Relaxed structures from a DFT study of interstitial N at the C core of the Frank partial of vacancy type in SiC (P63mc)

They can include metastable forms and reference structures, such as a clean host or a free molecule. Learned potentials proposed many of the starting structures, and made any amorphous part.

The defect in the dipole's cell (C360NSi360, charge -1), relaxed in r2SCAN:
721
Lattice="15.9459 -19.0004 0.0069 16.0182 19.0004 0.1043 0 0 12.3107" pbc="T T T"
Si 17.7 -13.531 0.031
C 17.713 -11.614 0.044
Si 15.938 -10.962 0.029
C 15.939 -9.069 0.037
C 14.211 -6.499 0.035
Si 5.38 3.075 0.027
Si 21.257 -10.846 0.07
C 21.253 -8.965 0.066
Si 19.473 -8.413 0.058
Si 24.802 -8.029 0.072
C 19.487 -6.529 0.069
Si 15.99 -5.927 0.057
Si 21.241 -5.852 0.076
C 16.046 -4.059 0.082
C 21.259 -3.988 0.091
Si 17.803 -3.432 0.095
Si 12.563 -3.35 0.066
C 17.88 -1.56 0.129
C 12.694 -1.521 0.133
Si 10.971 -0.868 0.147
Si 16.136 -0.935 0.126
Si 21.36 -0.908 0.142
Si 8.903 0.932 0.146
Si 14.36 1.539 0.144
C 8.914 2.867 0.089
C 14.273 3.402 0.125
C 19.48 3.422 0.141
Si 10.678 3.72 0.114
Si 21.236 3.988 0.14
Si 16.011 4.051 0.127
C 5.339 4.995 0.074
C 10.672 5.598 0.101
Si 7.106 5.795 0.086
C 21.265 5.847 0.106
C 15.997 5.926 0.111
Si 12.439 6.365 0.105
Si 17.758 6.569 0.109
C 7.12 7.694 0.077
C 12.463 8.249 0.092
C 17.763 8.462 0.092
Si 10.658 8.687 0.086
Si 15.986 9.075 0.091
C 10.665 10.57 0.072
C 10.909 0.914 0.177
C 16.108 0.93 0.151
Si 19.529 1.553 0.2
C 21.267 0.919 0.289
C 8.035 -3.394 1.387
Si 6.179 0.429 1.403
C 25.255 0.463 1.358
C 16.774 -16.741 1.525
C 13.226 -14.04 1.526
Si 15.023 -13.484 1.546
C 9.726 -11.114 1.524
Si 13.284 -10.83 1.547
C 7.947 -8.41 1.502
Si 11.522 -8.171 1.535
C 11.542 -6.298 1.539
C 6.177 -5.69 1.492
Si 7.996 -5.268 1.458
C 2.641 -2.893 1.482
Si 4.485 -2.285 1.473
Si 24.23 -1.1 1.544
C 4.414 -0.325 1.513
Si 0.762 0.331 1.5
Si 27.179 0.53 1.502
Si 2.658 2.905 1.539
C 18.604 -14.17 1.572
Si 20.379 -13.442 1.61
C 15.039 -11.568 1.562
C 20.387 -11.53 1.61
Si 18.597 -10.965 1.589
C 18.597 -9.072 1.592
C 13.273 -8.944 1.555
C 23.928 -8.73 1.612
Si 16.83 -8.446 1.581
Si 22.122 -8.285 1.608
C 16.853 -6.561 1.594
C 22.124 -6.42 1.614
Si 18.616 -5.926 1.609
Si 13.353 -5.846 1.571
Si 23.872 -5.7 1.607
C 18.656 -4.055 1.629
C 13.422 -3.999 1.599
C 23.849 -3.881 1.602
Si 15.195 -3.42 1.621
Si 20.402 -3.396 1.636
Si 9.848 -3.066 1.56
Si 25.502 -2.971 1.6
C 29.111 -2.933 1.586
C 30.874 -0.303 1.586
C 6.263 2.438 1.589
C 27.357 2.518 1.585
Si 29.179 3.026 1.608
Si 8.006 3.321 1.629
Si 23.866 3.796 1.583
C 8.015 5.241 1.631
C 23.924 5.639 1.595
C 13.356 5.832 1.646
Si 25.745 5.993 1.613
Si 9.765 6.098 1.636
Si 15.111 6.53 1.646
Si 20.405 6.506 1.642
C 9.793 7.987 1.626
Si 7.981 8.393 1.617
C 15.118 8.419 1.633
C 20.412 8.387 1.625
Si 23.989 8.708 1.612
Si 13.325 8.937 1.628
Si 18.652 9.077 1.628
C 13.32 10.84 1.613
C 18.645 10.976 1.616
Si 11.514 11.301 1.609
Si 22.206 11.406 1.61
Si 16.863 11.634 1.612
C 11.5 13.217 1.599
C 16.85 13.558 1.599
Si 13.223 14.088 1.594
Si 18.653 14.18 1.597
Si 14.973 16.756 1.586
C 15.29 -1.556 1.658
C 20.495 -1.537 1.673
C 9.977 -1.236 1.717
Si 13.557 -0.924 1.659
Si 18.735 -0.933 1.672
C 13.533 0.92 1.68
C 18.686 0.931 1.725
Si 11.763 1.48 1.671
Si 16.944 1.561 1.691
C 11.646 3.307 1.656
C 16.881 3.438 1.669
C 22.081 3.359 1.684
Si 13.379 3.976 1.658
Si 18.626 4.055 1.675
C 18.629 5.93 1.651
C 8.752 -0.197 1.897
Si 22.158 1.516 1.868
C 7.367 -0.681 2.321
Si 24.47 1.274 2.841
Si 7.218 -2.536 2.878
C 14.033 -16.69 3.042
Si 8.855 -7.878 3.04
C 8.857 -5.996 3.011
Si 5.334 -4.944 3.029
C 5.368 -2.993 3.008
C 1.689 -0.312 3.041
Si 3.519 0.328 3.05
Si 15.866 -16.09 3.066
C 15.904 -14.165 3.086
Si 17.7 -13.538 3.109
Si 12.374 -13.304 3.065
C 17.712 -11.619 3.121
C 12.381 -11.394 3.082
Si 15.938 -10.964 3.106
Si 21.259 -10.853 3.149
Si 10.634 -10.586 3.066
C 15.941 -9.071 3.114
C 21.256 -8.97 3.145
C 10.607 -8.704 3.068
Si 14.184 -8.373 3.099
Si 19.475 -8.416 3.136
C 14.213 -6.499 3.11
C 19.488 -6.531 3.147
C 24.806 -6.16 3.145
Si 15.991 -5.928 3.133
Si 10.683 -5.609 3.073
Si 26.527 -5.263 3.144
C 10.749 -3.755 3.097
Si 12.575 -3.36 3.138
Si 22.995 -3.308 3.139
C 26.496 -3.334 3.138
Si 28.161 -2.332 3.119
C 23.158 -1.413 3.113
C 28.052 -0.27 3.067
Si 29.95 0.357 3.116
C 3.557 2.27 3.09
Si 5.351 3.008 3.115
C 24.687 3.09 3.102
Si 26.535 3.32 3.13
C 5.349 4.945 3.142
Si 23.064 6.321 3.144
C 23.07 8.19 3.149
C 10.665 10.566 3.149
Si 14.178 11.552 3.149
C 14.154 13.495 3.136
C 19.542 13.512 3.139
Si 15.938 14.191 3.136
C 15.909 16.121 3.126
Si 17.738 16.758 3.13
Si 24.803 -8.031 3.15
Si 21.242 -5.852 3.154
C 16.048 -4.06 3.156
C 21.259 -3.988 3.168
Si 17.804 -3.432 3.171
C 17.883 -1.56 3.204
C 12.728 -1.533 3.2
Si 11.021 -0.903 3.213
Si 16.141 -0.936 3.198
Si 21.359 -0.908 3.219
C 16.113 0.929 3.224
Si 14.368 1.542 3.212
C 8.959 2.844 3.184
C 14.274 3.404 3.2
C 19.479 3.422 3.218
Si 10.713 3.73 3.193
Si 21.236 3.988 3.218
Si 16.013 4.052 3.203
C 26.593 5.238 3.151
C 10.674 5.597 3.18
Si 7.105 5.77 3.162
C 21.265 5.847 3.183
C 15.998 5.927 3.188
Si 12.444 6.367 3.182
Si 17.759 6.57 3.187
C 7.121 7.676 3.156
C 12.463 8.249 3.17
C 17.764 8.463 3.17
Si 10.657 8.682 3.163
Si 21.318 8.952 3.161
Si 15.988 9.077 3.168
C 21.307 10.84 3.152
C 15.977 10.982 3.154
Si 19.545 11.59 3.151
C 11.041 0.893 3.255
Si 9.232 0.988 3.308
Si 19.528 1.553 3.277
C 21.266 0.919 3.366
C 25.255 0.463 4.435
Si 8.003 -5.254 4.532
C 8.044 -3.376 4.467
Si 6.238 0.353 4.469
C 16.768 -16.742 4.609
C 13.225 -14.041 4.603
Si 15.022 -13.485 4.623
C 15.039 -11.569 4.639
C 9.726 -11.115 4.601
Si 13.284 -10.831 4.624
C 13.275 -8.944 4.631
C 7.947 -8.412 4.578
Si 11.524 -8.172 4.611
C 11.546 -6.299 4.613
Si 13.357 -5.849 4.647
C 6.184 -5.681 4.57
Si 9.859 -3.068 4.631
C 2.646 -2.888 4.564
Si 4.491 -2.291 4.557
Si 24.229 -1.1 4.621
C 4.456 -0.329 4.579
Si 0.776 0.332 4.58
Si 27.179 0.53 4.579
Si 2.645 2.901 4.627
C 18.602 -14.175 4.651
Si 20.387 -13.47 4.68
C 20.391 -11.549 4.683
Si 18.6 -10.974 4.665
C 18.6 -9.078 4.669
C 23.928 -8.734 4.689
Si 16.832 -8.449 4.658
Si 22.124 -8.285 4.684
C 16.854 -6.563 4.671
C 22.125 -6.42 4.691
Si 18.616 -5.926 4.686
Si 23.872 -5.7 4.684
C 18.657 -4.056 4.706
C 13.429 -4.003 4.674
C 23.848 -3.881 4.68
Si 15.202 -3.423 4.697
Si 20.403 -3.396 4.713
Si 25.502 -2.97 4.678
C 29.113 -2.932 4.663
C 15.304 -1.56 4.734
Si 13.578 -0.93 4.734
Si 18.736 -0.933 4.749
C 30.883 -0.302 4.664
C 6.306 2.355 4.654
C 27.358 2.517 4.662
Si 29.18 3.026 4.686
Si 8.022 3.306 4.714
C 11.661 3.308 4.74
C 16.879 3.437 4.747
Si 23.866 3.795 4.66
Si 13.392 3.98 4.739
C 8.017 5.221 4.706
C 23.923 5.638 4.672
C 13.359 5.834 4.724
C 18.629 5.93 4.729
Si 25.745 5.993 4.69
Si 9.767 6.093 4.715
Si 15.114 6.532 4.724
Si 20.404 6.506 4.72
C 9.793 7.982 4.704
Si 7.98 8.386 4.693
C 15.118 8.42 4.71
C 20.412 8.387 4.702
Si 23.988 8.707 4.689
Si 13.325 8.938 4.706
Si 18.653 9.079 4.706
C 13.321 10.84 4.691
C 18.646 10.98 4.694
Si 11.514 11.3 4.686
Si 22.209 11.411 4.688
Si 16.864 11.637 4.691
C 11.501 13.217 4.676
C 16.853 13.561 4.678
Si 13.224 14.089 4.671
Si 18.657 14.184 4.677
Si 14.977 16.758 4.663
C 20.496 -1.537 4.751
C 10.043 -1.237 4.771
C 13.571 0.915 4.761
C 18.686 0.93 4.803
Si 11.83 1.49 4.773
Si 16.944 1.561 4.769
C 22.08 3.358 4.762
Si 18.626 4.055 4.752
C 8.832 -0.199 4.912
Si 22.157 1.515 4.946
C 7.493 -0.723 5.229
Si 24.47 1.274 5.919
Si 7.26 -2.481 5.981
C 14.032 -16.69 6.121
Si 15.864 -16.089 6.146
Si 12.374 -13.304 6.143
Si 10.635 -10.588 6.143
C 10.61 -8.707 6.144
Si 8.859 -7.885 6.113
C 8.866 -6.006 6.08
Si 10.689 -5.613 6.146
Si 5.349 -4.928 6.108
C 5.391 -2.964 6.09
C 1.712 -0.31 6.119
C 28.051 -0.27 6.143
Si 3.562 0.335 6.149
C 15.902 -14.165 6.163
Si 17.697 -13.538 6.185
C 17.71 -11.619 6.197
C 12.382 -11.395 6.159
Si 15.938 -10.964 6.183
Si 21.26 -10.852 6.218
C 15.941 -9.071 6.191
C 21.257 -8.969 6.218
Si 14.185 -8.375 6.176
Si 19.475 -8.416 6.212
Si 24.803 -8.03 6.226
C 14.214 -6.501 6.187
C 19.487 -6.531 6.225
C 24.806 -6.16 6.222
Si 15.992 -5.929 6.21
Si 21.241 -5.852 6.231
Si 26.527 -5.263 6.22
C 16.05 -4.061 6.234
C 21.258 -3.988 6.246
C 10.76 -3.76 6.167
Si 12.585 -3.364 6.213
Si 17.806 -3.433 6.249
Si 22.995 -3.308 6.217
C 26.496 -3.334 6.215
Si 28.16 -2.332 6.195
C 23.157 -1.413 6.191
Si 29.948 0.357 6.191
C 3.571 2.267 6.171
Si 5.374 2.958 6.216
C 24.687 3.09 6.18
Si 26.535 3.319 6.207
C 5.36 4.917 6.209
C 26.594 5.238 6.228
Si 7.107 5.76 6.237
Si 23.064 6.32 6.221
C 7.121 7.67 6.23
C 12.463 8.249 6.247
C 23.07 8.189 6.226
C 17.764 8.463 6.247
Si 10.657 8.682 6.241
Si 21.318 8.951 6.237
Si 15.988 9.077 6.246
C 10.665 10.566 6.226
C 21.308 10.839 6.228
C 15.977 10.982 6.231
Si 14.178 11.552 6.227
Si 19.55 11.595 6.229
C 14.154 13.496 6.213
C 19.552 13.521 6.218
Si 15.939 14.192 6.214
C 15.91 16.123 6.204
Si 17.741 16.761 6.209
C 17.887 -1.561 6.283
C 12.751 -1.539 6.273
Si 11.053 -0.907 6.286
Si 16.147 -0.937 6.278
Si 21.358 -0.909 6.298
C 11.066 0.892 6.32
C 16.119 0.928 6.308
Si 14.379 1.541 6.302
C 8.96 2.838 6.271
C 14.275 3.403 6.284
C 19.478 3.421 6.296
Si 10.717 3.73 6.277
Si 21.235 3.988 6.296
Si 16.014 4.052 6.284
C 10.675 5.594 6.259
C 21.264 5.846 6.261
C 15.998 5.926 6.266
Si 12.446 6.367 6.26
Si 17.759 6.57 6.265
C 21.265 0.919 6.445
Si 9.259 0.989 6.385
Si 19.526 1.552 6.356
C 8.075 -3.44 7.518
C 25.255 0.463 7.512
C 6.189 -5.69 7.645
Si 8.016 -5.291 7.605
C 2.643 -2.885 7.642
Si 4.487 -2.278 7.637
Si 0.765 0.332 7.649
C 16.774 -16.741 7.688
C 18.603 -14.17 7.725
C 13.225 -14.041 7.681
Si 15.023 -13.484 7.701
Si 20.377 -13.445 7.735
C 15.04 -11.569 7.717
C 20.386 -11.532 7.745
C 9.727 -11.116 7.679
Si 18.597 -10.966 7.738
Si 13.285 -10.831 7.702
C 18.597 -9.072 7.746
C 13.276 -8.945 7.709
C 7.949 -8.415 7.654
Si 16.83 -8.446 7.736
Si 11.525 -8.175 7.687
C 11.549 -6.304 7.688
Si 13.358 -5.851 7.725
Si 9.874 -3.083 7.701
C 29.111 -2.932 7.74
Si 24.229 -1.1 7.699
C 4.435 -0.313 7.712
C 30.876 -0.303 7.735
Si 27.179 0.53 7.656
C 27.357 2.517 7.74
Si 2.657 2.905 7.712
Si 23.866 3.795 7.737
Si 13.223 14.089 7.748
Si 14.973 16.756 7.739
C 23.928 -8.731 7.763
Si 22.122 -8.285 7.761
C 16.852 -6.56 7.75
C 22.124 -6.42 7.768
Si 18.615 -5.925 7.764
Si 23.872 -5.7 7.761
C 18.655 -4.055 7.786
C 13.432 -4.006 7.752
C 23.848 -3.881 7.757
Si 15.204 -3.424 7.775
Si 20.402 -3.396 7.792
Si 25.502 -2.971 7.755
C 15.309 -1.56 7.812
C 20.494 -1.537 7.83
C 10.056 -1.247 7.821
Si 13.584 -0.932 7.816
Si 18.734 -0.933 7.83
C 13.562 0.914 7.845
C 6.296 2.41 7.799
Si 29.178 3.026 7.763
Si 8.02 3.311 7.809
C 11.65 3.302 7.827
C 16.88 3.436 7.827
C 22.08 3.358 7.84
Si 13.386 3.977 7.822
Si 18.626 4.054 7.831
C 8.018 5.227 7.785
C 23.923 5.638 7.75
C 13.357 5.832 7.802
C 18.629 5.93 7.807
Si 25.745 5.992 7.768
Si 9.767 6.096 7.795
Si 15.112 6.53 7.802
Si 20.404 6.505 7.797
C 9.793 7.984 7.782
Si 7.981 8.392 7.766
C 15.118 8.418 7.786
C 20.412 8.386 7.78
Si 23.989 8.705 7.766
Si 13.325 8.937 7.783
Si 18.653 9.079 7.782
C 13.32 10.839 7.767
C 18.647 10.979 7.769
Si 11.514 11.301 7.762
Si 22.209 11.405 7.764
Si 16.864 11.636 7.768
C 11.501 13.217 7.752
C 16.853 13.56 7.755
Si 18.658 14.185 7.755
C 7.478 -0.789 7.939
C 8.838 -0.195 7.879
C 18.686 0.93 7.884
Si 11.815 1.483 7.866
Si 16.944 1.56 7.854
Si 22.157 1.515 8.024
Si 6.141 0.472 8.192
Si 7.254 -2.549 8.95
Si 24.47 1.273 8.996
C 5.382 -2.991 9.149
C 14.03 -16.69 9.197
Si 15.862 -16.089 9.222
C 15.904 -14.163 9.241
Si 12.375 -13.304 9.22
C 12.382 -11.396 9.237
Si 10.636 -10.589 9.221
C 10.612 -8.708 9.223
Si 8.86 -7.891 9.193
C 8.868 -6.018 9.161
Si 10.691 -5.622 9.222
Si 5.343 -4.946 9.178
C 10.766 -3.774 9.239
C 1.655 -0.316 9.194
C 28.051 -0.271 9.22
Si 3.467 0.311 9.231
Si 17.701 -13.532 9.262
C 17.713 -11.614 9.274
Si 15.939 -10.962 9.26
Si 21.255 -10.847 9.293
C 15.94 -9.069 9.269
C 21.253 -8.965 9.296
Si 14.183 -8.373 9.255
Si 19.473 -8.413 9.29
Si 24.802 -8.029 9.303
C 14.211 -6.499 9.269
C 19.486 -6.529 9.302
C 24.805 -6.159 9.299
Si 15.99 -5.927 9.29
Si 21.241 -5.851 9.309
Si 26.527 -5.264 9.298
C 16.046 -4.059 9.316
C 21.259 -3.988 9.324
Si 12.586 -3.366 9.29
Si 17.803 -3.432 9.329
Si 22.995 -3.308 9.294
C 26.496 -3.335 9.292
Si 28.16 -2.333 9.273
C 12.751 -1.541 9.346
C 23.157 -1.413 9.269
Si 29.948 0.357 9.268
C 3.584 2.277 9.27
Si 5.37 3.098 9.312
C 24.687 3.089 9.257
Si 26.534 3.319 9.285
C 5.332 5.005 9.265
C 26.594 5.238 9.306
C 10.67 5.592 9.338
Si 7.104 5.798 9.308
C 21.265 5.846 9.339
C 15.997 5.926 9.344
Si 23.065 6.321 9.299
Si 12.442 6.364 9.339
Si 17.758 6.569 9.342
C 7.119 7.695 9.302
C 12.462 8.248 9.324
C 23.071 8.19 9.305
C 17.763 8.462 9.324
Si 10.658 8.687 9.317
Si 21.318 8.95 9.315
Si 15.987 9.075 9.323
C 10.665 10.569 9.302
C 21.308 10.837 9.305
C 15.975 10.979 9.307
Si 14.177 11.55 9.304
Si 19.547 11.589 9.306
C 14.151 13.493 9.29
C 19.545 13.51 9.294
Si 15.934 14.186 9.292
C 15.9 16.116 9.281
Si 17.725 16.749 9.287
C 17.881 -1.56 9.364
Si 11.05 -0.918 9.353
Si 16.138 -0.937 9.363
Si 21.359 -0.909 9.376
C 11.014 0.879 9.399
C 16.11 0.928 9.39
Si 14.364 1.539 9.389
Si 19.528 1.553 9.435
C 8.918 2.817 9.369
C 14.273 3.401 9.362
C 19.48 3.422 9.374
Si 10.696 3.719 9.366
Si 21.236 3.988 9.373
Si 16.012 4.051 9.362
Si 9.184 0.918 9.453
C 21.266 0.919 9.523
C 8.064 -3.414 10.575
Si 6.086 0.152 10.566
C 25.255 0.463 10.59
C 7.948 -8.414 10.735
C 6.183 -5.69 10.722
Si 8.007 -5.279 10.669
C 2.618 -2.924 10.715
Si 4.451 -2.331 10.709
Si 0.751 0.332 10.737
Si 27.179 0.53 10.734
C 16.765 -16.739 10.763
C 18.602 -14.163 10.805
C 13.226 -14.041 10.759
Si 15.024 -13.484 10.779
Si 20.379 -13.433 10.831
C 15.04 -11.568 10.795
C 20.388 -11.525 10.834
C 9.727 -11.115 10.757
Si 18.597 -10.963 10.819
Si 13.284 -10.83 10.78
C 18.596 -9.07 10.825
C 13.274 -8.944 10.788
C 23.927 -8.728 10.843
Si 16.829 -8.445 10.814
Si 22.121 -8.284 10.839
Si 11.523 -8.172 10.768
C 16.852 -6.56 10.828
C 22.123 -6.419 10.846
C 11.543 -6.299 10.772
Si 18.615 -5.925 10.843
Si 13.353 -5.846 10.808
Si 23.871 -5.7 10.839
C 13.421 -3.999 10.839
C 23.848 -3.881 10.835
Si 9.881 -3.099 10.77
Si 25.502 -2.971 10.833
C 29.109 -2.934 10.818
Si 24.23 -1.1 10.776
C 4.309 -0.421 10.754
C 30.869 -0.304 10.818
C 27.357 2.518 10.817
Si 2.643 2.911 10.784
N 6.266 2.878 10.812
Si 29.179 3.026 10.841
Si 23.866 3.796 10.815
C 23.924 5.638 10.828
Si 25.745 5.993 10.846
Si 7.981 8.396 10.846
Si 23.989 8.706 10.846
C 13.32 10.839 10.845
C 18.644 10.975 10.847
Si 11.513 11.301 10.841
Si 22.208 11.405 10.842
Si 16.859 11.629 10.845
C 11.5 13.217 10.831
C 16.842 13.547 10.832
Si 13.222 14.087 10.826
Si 18.642 14.165 10.831
Si 14.97 16.755 10.818
C 18.655 -4.055 10.864
Si 15.195 -3.421 10.857
Si 20.402 -3.396 10.87
C 15.287 -1.556 10.897
C 20.495 -1.537 10.908
C 10.079 -1.287 10.883
Si 13.552 -0.929 10.906
Si 18.734 -0.933 10.908
C 13.528 0.916 10.924
Si 16.944 1.561 10.93
C 11.647 3.299 10.899
Si 7.984 3.404 10.877
C 16.881 3.437 10.904
C 22.081 3.359 10.917
Si 13.378 3.973 10.897
Si 18.626 4.054 10.908
C 8.03 5.29 10.853
C 13.355 5.83 10.88
C 18.629 5.93 10.884
Si 9.77 6.116 10.872
Si 15.109 6.529 10.88
Si 20.404 6.505 10.875
C 9.797 7.998 10.858
C 15.117 8.418 10.865
C 20.412 8.386 10.857
Si 13.324 8.936 10.861
Si 18.652 9.077 10.86
C 8.876 -0.314 10.964
C 18.686 0.931 10.961
Si 11.756 1.471 10.961
Si 22.158 1.515 11.101
C 7.498 -0.842 11.436
Si 7.258 -2.607 12.075
C 6.981 0.451 12.096
Si 24.471 1.274 12.074
C 8.854 -5.996 12.243
C 5.376 -3.003 12.234
C 14.029 -16.69 12.276
Si 15.861 -16.088 12.3
C 15.904 -14.163 12.319
Si 12.375 -13.304 12.298
C 12.381 -11.394 12.315
Si 10.634 -10.586 12.299
C 10.608 -8.703 12.302
Si 14.183 -8.373 12.333
Si 8.854 -7.879 12.272
Si 10.681 -5.612 12.309
Si 5.333 -4.95 12.261
C 10.743 -3.762 12.336
C 23.158 -1.413 12.346
C 1.671 -0.314 12.275
C 28.05 -0.271 12.3
Si 3.505 0.314 12.29
Si 29.945 0.357 12.349
C 3.592 2.275 12.298
C 24.687 3.09 12.335
C 24.805 -6.159 12.378
Si 26.527 -5.264 12.376
Si 22.996 -3.308 12.372
C 26.496 -3.335 12.371
Si 28.159 -2.333 12.352
Si 26.535 3.319 12.363
C 26.594 5.238 12.384
Si 23.065 6.321 12.377
C 23.07 8.19 12.383
Si 21.318 8.95 12.393
C 21.307 10.837 12.383
C 15.975 10.978 12.388
Si 14.176 11.55 12.382
Si 19.544 11.586 12.384
C 14.15 13.493 12.369
C 19.54 13.505 12.371
Si 15.934 14.187 12.369
C 15.901 16.117 12.359
Si 17.728 16.751 12.362
